DFT results

monoclinic zirconium(IV) oxide, platinum substitutional on zirconium, charge +1, spin 1/2, about C1 symmetry, nucleus: O with 1 Pt at 1.93 Å and 2 Zr at 2.34 to 2.38 Å, with the most spin by DD-PBE0 on HSE06 geometries → ¹⁷O isotropic hyperfine coupling constant -42.1 MHz, axial component of the ¹⁷O hyperfine tensor, (A∥ − A_iso)/2 -90.7 MHz, CQ(¹⁷O) 9.47 MHz, net unpaired spin inside the atomic Voronoi polyhedron 0.588 electrons
corundum (aluminum(III) oxide), chlorine substitutional on oxygen adjacent to a fluorine substitutional on oxygen, charge +1, spin 1/2, about C1 symmetry, nucleus: O with 4 Al at 1.85 to 1.98 Å, 1.85 Å from the atom with the most spin by r2SCAN on HSE06 geometries (remark: this charge is never the stable one; in a test radical the isotropic part was over 25% off the all-electron value) → ¹⁷O isotropic hyperfine coupling constant -54.9 MHz, axial component of the ¹⁷O hyperfine tensor, (A∥ − A_iso)/2 -3.59 MHz
monoclinic HfO2 in P21/c, Sn on Hf's site next to interstitial N, charge +2, spin 1/2, about C1 symmetry, nucleus: O with 1 N at 1.37 Å and 3 Hf at 2.24 to 2.41 Å, 1.37 Å from the atom with the most spin by HSE06 → ¹⁷O isotropic hyperfine coupling constant -13.6 MHz, axial component of the ¹⁷O hyperfine tensor, (A∥ − A_iso)/2 -20.7 MHz, CQ(¹⁷O) -12.0 MHz, asymmetry parameter of the electric-field-gradient (EFG) tensor 0.37, net unpaired spin inside the atomic Voronoi polyhedron 0.105 electrons, PAW-sphere s spin population of the atom 0.002 electrons